First-principles data

compound, symmetry, case, theory, "separation between the VBM and the conduction-band edge close to wave vector (0.06, 0, 1) [eV]", "gap from the valence-band maximum to the conduction-band edge at zone-boundary k = (0.5, 0.5, 0) [eV]"
ZnSn0.25Si0.75As2, I-42d, statistically disordered mixed crystal, HSE06, 1.77, 1.79